DFT results

When the reaction MoO(OH)Br2* + H* → MoOBr2* + H2O* on the Mo(111) surface is calculated with RPBE//rev-vdW-DF2 (remark: this method puts whole depositions too far uphill), the energy change of the surface reaction, each species adsorbed on its own is 0.36 eV.

When HfO2:(Ca,Mo) in the polar Pca2₁ phase, on 6.25% and 6.25% of cation sites respectively (all stresses relaxed to zero, one SQS model Hf28Ca2Mo2O64, homogeneous (not domain-wall) switching with polar and spacer layers swapped) is calculated with r2SCAN+rVV10, the average anion displacement during polarization switching, measured against the cations is 0.567 Å and the effective charge per anion over the polarisation reversal path is -1.97 e.

We ran LAK with a full core hole on r2SCAN geometries on an O atom (neighbours Zn at 1.98 Å (which has 4 O), In at 2.13 Å (6 O), Ga at 2.18 Å (5 O), In at 2.20 Å (6 O)) in a-InGaZnO4 obtained at a quenching rate of 3 K ps⁻¹ (melt-quench model no. 1, without defects, 1 eV smearing, energy calibration from the experimental ZnO peak position) (remark: not checked against measurements; a learned potential made the glass) and found that its maximum cross-section σ_max of the 1st of 2 O K-edge absorption peaks is 1.10 Mb and its σ_peak (O K-edge, 2nd of 2 peaks) is 0.83 Mb.

When the etch step *RuO + *Cl → RuOCl(g) (the Ru is an adatom, and takes Cl from the terrace) on Ru(0001) bearing 1.0 terrace Cl per nm² (1.01 nm² surface cell) is calculated with RPBE//r2SCAN+rVV10 (remark: not checked against measurements; a structure isn't fully relaxed; the open-shell product is less sure), the energy change of reaction through to fully separated products is 3.88 eV, the product desorption energy is 3.96 eV and the E_des of the product from its lowest-energy adsorbed state found is 4.12 eV.